DFT results

SnRh2V (I4/mmm, tetragonal); LDA; net spin moment: 0.33 Bohr magnetons per atom
NiFe2Re (P4/mmm, tetragonal), at a pressure of 2.5 GPa; GGA-PBEsol (remark: doubtful: it relaxed to a cell whose proportions differ from the given one's by over 8%); net spin moment: 0.27 Bohr magnetons per atom
CuMn3N (P-4m2, tetragonal), in the unit cell of Mn3GaN; optB88-vdW; net spin moment: 0.00 Bohr magnetons per atom
Cs2MoBr5 (P4/mmm); LDA (remark: not the ground state); net spin moment: 0.38 Bohr magnetons per atom